| compound | system | method | remark | result |
|---|---|---|---|---|
| interstitial C near the interface of nitrided SiO2 on the polar faces of 4H-SiC | 2.2 Å into the amorphous SiO2 from interface 2, the C face, (000-1), of 4H-SiC against nitrided SiO2, bonded to 1 O + 1 Si at charge +2, bonded to 1 O + 2 Si at charge -2 | TASK | one site in one model; includes a wider rearrangement of the stack; not converged with the cell's size; the same calculation in HSE06 missed its lab check | effective correlation energy U (charge +1) -0.98 eV |
| V_N defect in the interface region of Al2SiO5 on GaN(0001) | 0.8 Å into the GaN from interface 2 (N-face (000-1) GaN against Al2SiO5), site bonded to 3 Ga + 1 Si | DFT-HSE06 | one site in one model; not converged with the cell's size; this method missed its lab check | effective correlation energy U (charge -2) 0.24 eV |
| interstitial hydrogen close to the interface of a HfO2/SiO2 bilayer on (001)-oriented Si0.5Ge0.5 biaxially strained to the Si lattice constant | 1.3 Å deep in a-SiO2 from interface 1 (top (001) surface of Si0.5Ge0.5), bonded to 1 Si at q = +1, to 1 Si at q = -1 | DFT-r2SCAN | one site in one model; its rebonding leaves an atom further out short of a bond; not converged with the cell's size; the same calculation in HSE06 missed its lab check | effective correlation energy U (charge 0) -0.30 eV |
| Si vacancy near the interface of nitrided SiO2 on Si0.75Ge0.25(110) strained to Si | distance into Si0.75Ge0.25 from interface 1: 2.7 Å, first coordination shell of 2 Ge and 2 Si | DFT-HSE06 | one site in one model; a nearby site is lower; a lower state of another sort isn't counted; the defect moves or rebonds away from this site; includes a wider rearrangement of the stack; its rebonding leaves an atom further out short of a bond; this method missed its lab check | effective correlation energy U (charge -1) 0.22 eV |
| V_O near the a-La2O3/a-HfO2 interface | 4-coordinated site (all La) in amorphous La2O3, 4.9 Å away from interface 1 | DFT-r2SCAN | one site in one model; a lower electronic state wasn't relaxed; not converged with the cell's size; the same calculation in HSE06 missed its lab check | effective correlation energy U (charge 0) 0.48 eV |
| O interstitial near the m-HfO2(001)/a-SiO2 interface | 6.3 Å into the monoclinic HfO2 from interface 1, bonded to 3 Hf + 1 O at charge +2, bonded to 3 Hf at charge -2 | DFT-HSE06 | one site in one model; this method missed its lab check | effective correlation energy U (charge +1) -0.62 eV; effective correlation energy U (charge 0) 1.45 eV |
| Ga-site vacancy close to the interface of SiO2 on the polar Al0.25Ga0.75N faces | d = 5.8 Å from interface 1 on the Al0.25Ga0.75N side, metal-polar Al0.25Ga0.75N (0001) contacting SiO2, 4×N coordination | DFT-HSE06 | one site in one model; not converged with the cell's size; an unsure charge correction; this method missed its lab check | effective correlation energy U (charge -1) 0.43 eV; effective correlation energy U (charge -2) 0.35 eV |
| V_O near the a-ZrO2/a-Al2O3 interface | 3-coordinated site (all Al) in amorphous Al2O3, 5.2 Å away from interface 1 | DFT-r2SCAN | one site in one model; a nearby site is lower; a lower state of another sort isn't counted; a lower structure may be missing; the same calculation in HSE06 missed its lab check | effective correlation energy U (charge +1) -0.17 eV |